gas-phase ion-pair formation e⁻ + SnEtCl2 → SnCl2⁻ + C2H5⁺ + e⁻ by CCSD(T)//ωB97X-D3(BJ) (remark: not checked against measurements) -> 0 K thermochemical limit for the reaction 7.36 eV
tetragonal (P42/nmc) ZrO₂ doped with 6.25 at.% Te (cation basis), unstressed, disorder represented by a single Zr₃₀Te₂O₆₄ quasirandom cell by r2SCAN meta-GGA (remark: not checked against measurements) -> shortest pseudocubic lattice parameter 5.117 Å, intermediate edge length of the pseudocubic cell 5.120 Å, longest cell edge in the pseudocubic setting 5.260 Å
bare β-Si3N4(0001), surface Si atom (bonded to 3 N, and to C of the adsorbate; 0.2 Å below the adsorbate-free surface's top heavy atom) beside intact adsorbed RuCp2, coverage 0.67 per nm² by HSE06 ΔSCF on r2SCAN+rVV10 geometries (remark: its lab check passed, but had no case like this; the surface is metastable, as it has a lower form; partly dissociated, with a bond stretched by over 18%) -> Si 2p3/2 BE (vs. E_vac of the adsorbate-free surface, one-point calibration to experiment) 106.64 eV, Si 2p3/2 chemical shift referenced to the substrate's own Si 2p3/2 line -0.17 eV
elementary step CH₃C(CH)NH₂* → CH₃C(CH)NH* + H* at the Al/Ni-terminated (110) surface of NiAl by optB88-vdW//rev-vdW-DF2 (remark: the same calculation in rev-vdW-DF2 missed its lab check) -> activation barrier relative to the adsorbed reactant 0.57 eV
atomic niobium adsorbed as a layer on Si-terminated NbSi₂(101̄2), supercell area of 1.53 nm² by rev-vdW-DF2 (remark: the surface itself rearranges; at best metastable in rev-vdW-DF2; may be far too high, as forms that rebuild the surface were set aside) -> work function at a coverage of 16.9 per nm² 4.07 eV, mean Bader partial charge summed over each adsorbate, at 16.9 adsorbates per square nanometer 0.26 e
wurtzite Ga₀.₇₅Sc₀.₂₅N alloyed with Gd at 2.08% of the cation sites, unstressed, disorder represented by a single Ga₃₅Sc₁₂GdN₄₈ quasirandom cell by r2SCAN+rVV10 (remark: this method missed its lab check) -> ordinary component of the high-frequency dielectric tensor, E ⊥ c 5.74, out-of-plane optical dielectric constant (parallel to c) 5.88
clean Si0.5Ge0.5(001)-2×1, band of the bend of SiH bonded to two Ge and Si (2 modes per cell) at the reacting site after the step SiH2Cl2(g) → SiHCl2* + H* (at the two atoms of one dimer (bare Si and bare Si)), 2.5 nm² cell by DFT (PBEsol) (remark: not checked against measurements; the product may have lower forms; rough, from few k-points) -> IIR per cell (in-plane, x + y) 720 km/mol
AlN(10-10), with one NH2 on each top Al and one H on each top N, surface N atom (bonded to 3 Al, and to Hf of the adsorbate; 1.8 Å below the adsorbate-free surface's top heavy atom) beside the adsorbed product of the step N-H* + N-Hf(NH2)3* → (N)2Hf(NH2)2* + NH3 (earlier: HfCl4 binds at N-H and loses Cl as HCl, then NH3 replaces the grafted group's Cl with NH2, releasing HCl (three times)), coverage 1.08 per nm² by PBEsol ΔSCF on r2SCAN+rVV10 geometries (remark: its lab check passed, but had no case like this; the product may have lower forms) -> N 1s BE (vs. E_vac of the adsorbate-free surface, one-point calibration to experiment) 400.70 eV, N 1s chemical shift referenced to the substrate's own N 1s line -0.24 eV
amorphous HfO2 with 6.7 OH per nm², tricarbonyl(trimethylenemethane)ruthenium adsorbed on a full inhibitor layer of bis(dimethylamino)dimethylsilane (bound by SiMe2(NMe2)2 + H* → SiC4H12N* + C2H7N; 1.7 per nm²), less one molecule per cell,, 1.19 nm² cell by r2SCAN+rVV10 (remark: one patch of a glass that a learned potential made) -> minimum O(molecule)–Hf(surface) distance 2.67 Å, height of the precursor Ru atom above the topmost heavy atom of the undisturbed layer -1.5 Å, net QTAIM (Bader) charge of the adsorbed species -0.02 e
gaseous (tert-butylimido)tris(diethylamido)tantalum (Ta(NtBu)(NEt2)3), C atom (bonded to N and 3 C), isolated gas-phase molecule by RPBE ΔSCF on r2SCAN+rVV10 geometries (remark: its lab check passed, but lacked some of these elements) -> C 1s binding energy (referenced to the vacuum level, calibrated to one measured line) 290.74 eV, shift in C 1s core ionisation energy relative to carbon attached to 4 H in CH₄ gas -0.10 eV
ionizing electron–Ru(CO)₂ collision producing Ru(CO) + CO⁺ + 2e in the gas phase by r2SCAN-D4//ωB97X-D3(BJ) (remark: not checked against measurements) -> 0 K thermochemical limit for the reaction 15.90 eV
Ta(CH₃OH)(CH₃O)₂(NH₂)_ad on N-term. ε-TaN(101̄1) by rev-vdW-DF2 -> smallest bond length between Ta of the adsorbate and N of the surface 2.16 Å, shortest Ta(adsorbate)–Ta(surface) bond length 2.75 Å, smallest bond length between O of the adsorbate and Ta of the surface 2.12 Å, smallest bond length between N of the adsorbate and Ta of the surface 2.28 Å, longest tantalum-oxygen bond length in the adsorbate 2.16 Å, longest carbon-oxygen bond length in the adsorbate 1.45 Å
H-covered Si(001)-2×1 with unrebonded SB steps, reaction Si2H6(g) + H* → SiH3* + SiH4(g) (exchange with a surface group; the molecule's Si atom gives one of its own H atoms to the leaving group, and takes the surface's) at a surface Si atom at a step's edge, 4.73 nm² cell by ωB97M-V//r2SCAN+rVV10 with a CCSD(T) cluster correction (remark: not checked against measurements) -> pre-reaction adsorption energy, negative when bound -0.39 eV, reaction energy from separated reactants to separated products -0.21 eV, E_rxn with the gaseous product still adsorbed, relative to the separated reactants -0.48 eV, desorption energy of the volatile product 0.27 eV
amorphous SiO₂ surface with an OH density of 4.1 nm⁻², pentakis(dimethylamido)tantalum adsorbed, surface cell area 1.45 nm² by transition-state theory on HSE06-D3(BJ)//r2SCAN+rVV10 (remark: not checked against measurements; one patch of a glass that a learned potential made; the slab has a lower form) -> kB T² d ln k_des/dT for molecular desorption at 250 °C 1.21 eV, decadic logarithm of the molecular desorption rate constant in s⁻¹ at 150 °C 5.3, decadic logarithm of the molecular desorption rate constant in s⁻¹ at 250 °C 8.1, decadic logarithm of the molecular desorption rate constant in s⁻¹ at 350 °C 10.0, decadic logarithm of the molecular desorption rate constant in s⁻¹ at 450 °C 11.3
a-In-Zn-O (cation ratio In:Zn = 1:1), O atom (bonded to 3 In at 2.04 to 2.12 Å), quenched, defect-free, sample ID 1 by r2SCAN with semicore states (remark: such values missed their lab check; a learned potential made the glass) -> ¹⁷O quadrupole coupling C_Q (eQV_zz/h) 4.17 MHz
bulk Hf₀.₅Zr₀.₅O₂ in the Pca2_1 phase, ordered alloy, at -1% biaxial strain in its (111) plane by RPBE on r2SCAN+rVV10 geometries (remark: not checked against measurements) -> calculated energy band gap 4.16 eV